Computed values

formula & space group & theory & bulk modulus B [GPa] \\
\hline
CsTi3Bi5 & P6/mmm & PBE+D3 & 33 \\